r²SCAN+rVV10 gives LiLuCl4 in P2/c an average QTAIM charge of Li of 0.92 e, an average QTAIM charge of Lu of 2.14 e and an average QTAIM charge of Cl of -0.77 e. r²SCAN gives CdTeF6 in R-3 an average QTAIM charge of Cd of 1.56 e, an average QTAIM charge of Te of 2.80 e and an average QTAIM charge of F of -0.73 e. r²SCAN gives CaY3Ru intermetallic in C2/m an average QTAIM charge of Ca of 0.97 e, an average QTAIM charge of Y of 0.71 e and an average QTAIM charge of Ru of -3.09 e. r²SCAN+rVV10 predicts that the silver tin telluride Ag3SnTe2 in C2/m has an average QTAIM charge of Ag of 0.13 e, an average QTAIM charge of Sn of 0.44 e and an average QTAIM charge of Te of -0.41 e. r²SCAN+rVV10 predicts that Cs3Au2Br7 in I4/mmm has an average QTAIM charge of Cs of 0.85 e, an average QTAIM charge of Au of 0.43 e and an average QTAIM charge of Br of -0.49 e. r²SCAN gives the hafnium nickel tin antimonide Hf10NiSnSb4 in I422 an average QTAIM charge of Hf of 0.99 e, an average QTAIM charge of Ni of -1.56 e, an average QTAIM charge of Sn of -1.52 e and an average QTAIM charge of Sb of -1.70 e. r²SCAN gives La6Ge2Bi in Immm an average QTAIM charge of La of 0.82 e, an average QTAIM charge of Ge of -1.58 e and an average QTAIM charge of Bi of -1.79 e. r²SCAN gives Ag3Au4Ga4 in P-1 an average QTAIM charge of Ag of 0.16 e, an average QTAIM charge of Au of -0.56 e and an average QTAIM charge of Ga of 0.44 e. r²SCAN+rVV10 gives C12H18MoS6 in P-1 an average QTAIM charge of Mo of 1.45 e, an average QTAIM charge of C of -0.11 e, an average QTAIM charge of H of 0.04 e and an average QTAIM charge of S of -0.14 e. r²SCAN predicts that TcBe8Al3 in P3m1 has an average QTAIM charge of Tc of -4.33 e and an average QTAIM charge of Al of 1.10 e. r²SCAN+rVV10 gives the thallium yttrium iodide TlYI4 in C2/m an average QTAIM charge of Tl of 0.60 e, an average QTAIM charge of Y of 1.97 e and an average QTAIM charge of I of -0.64 e. r²SCAN predicts that Ba4PtAu intermetallic in P4/mmm has an average QTAIM charge of Ba of 1.01 e, an average QTAIM charge of Pt of -2.12 e and an average QTAIM charge of Au of -1.92 e. r²SCAN gives the sodium gadolinium osmium oxide NaGd2OsO6 in P21/c an average QTAIM charge of Na of 0.86 e, an average QTAIM charge of Gd of 2.17 e, an average QTAIM charge of Os of 2.29 e and an average QTAIM charge of O of -1.25 e. r²SCAN predicts that ScNb2Fe9 intermetallic in R-3m has an average QTAIM charge of Sc of 1.60 e, an average QTAIM charge of Nb of 0.91 e and an average QTAIM charge of Fe of -0.38 e. r²SCAN predicts that Sr3Mg7Zn2 intermetallic in R-3m has an average QTAIM charge of Sr of 1.22 e, an average QTAIM charge of Mg of 0.25 e and an average QTAIM charge of Zn of -2.71 e. r²SCAN+rVV10 predicts that RbSrCl3 in Pm-3m has an average QTAIM charge of Rb of 0.92 e, an average QTAIM charge of Sr of 1.61 e and an average QTAIM charge of Cl of -0.84 e. r²SCAN gives CuAu6Ge in I4/mmm an average QTAIM charge of Cu of 0.39 e, an average QTAIM charge of Au of -0.14 e and an average QTAIM charge of Ge of 0.48 e. r²SCAN+rVV10 gives CsRbGeSe2S in C2/m an average QTAIM charge of Cs of 0.81 e, an average QTAIM charge of Rb of 0.82 e, an average QTAIM charge of Ge of 1.19 e, an average QTAIM charge of Se of -0.94 e and an average QTAIM charge of S of -0.94 e. r²SCAN predicts that Mg2Ir3Ge2 in R-3m has an average QTAIM charge of Mg of 1.59 e, an average QTAIM charge of Ir of -1.33 e and an average QTAIM charge of Ge of 0.41 e. r²SCAN gives the scandium aluminum germanide ScAl2Ge2 in P-3m1 an average QTAIM charge of Sc of 1.52 e, an average QTAIM charge of Al of 1.79 e and an average QTAIM charge of Ge of -2.55 e. r²SCAN+rVV10 gives C5H6O4Zn in P2/c an average QTAIM charge of Zn of 1.39 e, an average QTAIM charge of H of 0.05 e, an average QTAIM charge of C of 0.67 e and an average QTAIM charge of O of -1.26 e. r²SCAN predicts that the palladium copper telluride Pd5Cu2Te in I4/mmm has an average QTAIM charge of Pd of -0.17 e, an average QTAIM charge of Cu of 0.28 e and an average QTAIM charge of Te of 0.29 e. r²SCAN predicts that NdNi2B2C in I4/mmm has an average QTAIM charge of Nd of 1.70 e, an average QTAIM charge of Ni of -0.13 e, an average QTAIM charge of B of 0.47 e and an average QTAIM charge of C of -2.38 e. r²SCAN gives the aluminum carbide Al2C in P-3m1 an average QTAIM charge of Al of 1.62 e and an average QTAIM charge of C of -3.23 e. r²SCAN predicts that VS in P-6m2 has an average QTAIM charge of V of 1.22 e and an average QTAIM charge of S of -1.22 e. r²SCAN gives ZnTiWO6 in P-31c an average QTAIM charge of Zn of 1.47 e, an average QTAIM charge of Ti of 2.33 e, an average QTAIM charge of W of 3.12 e and an average QTAIM charge of O of -1.15 e. r²SCAN gives the barium europium zinc oxide Ba5Eu8Zn4O21 in I4/m an average QTAIM charge of Ba of 1.54 e, an average QTAIM charge of Eu of 2.01 e, an average QTAIM charge of Zn of 1.24 e and an average QTAIM charge of O of -1.37 e. r²SCAN+rVV10 predicts that the barium magnesium phosphide Ba3Mg2P4 in C2/m has an average QTAIM charge of Ba of 1.32 e, an average QTAIM charge of Mg of 1.58 e and an average QTAIM charge of P of -1.78 e. r²SCAN gives LiCuZrSeS2 in Cmcm an average QTAIM charge of Li of 0.92 e, an average QTAIM charge of Cu of 0.34 e, an average QTAIM charge of Zr of 2.11 e, an average QTAIM charge of Se of -1.04 e and an average QTAIM charge of S of -1.16 e. r²SCAN gives the calcium cobalt germanide CaCo5Ge3 in Cmcm an average QTAIM charge of Ca of 1.43 e, an average QTAIM charge of Co of -0.09 e and an average QTAIM charge of Ge of -0.33 e. r²SCAN+U predicts that the gadolinium vanadium oxide Gd2V2O7 in P-1 has an average QTAIM charge of Gd of 2.22 e, an average QTAIM charge of V of 2.11 e and an average QTAIM charge of O of -1.24 e. r²SCAN gives Sc3RhGa3Sn2 in P-62m an average QTAIM charge of Sc of 1.50 e, an average QTAIM charge of Rh of -1.40 e, an average QTAIM charge of Ga of -0.10 e and an average QTAIM charge of Sn of -1.40 e.